Si: the Si(001) surface with 3 O added, structure ad2bbe
functional: PBEsol
energy from the start: 0.30 eV